Computed values

Sr2Pd3ZnAlGa3 (Cm); r2SCAN+SOC (remark: doubtful: it includes the strain energy of another functional's geometry); energy of mixing ΔE_mix (reference states: Sr₂Pd₃ZnGa₄ and Sr₂Pd₃ZnAl₄, both in space group P4̄m2) -0.393 meV atom⁻¹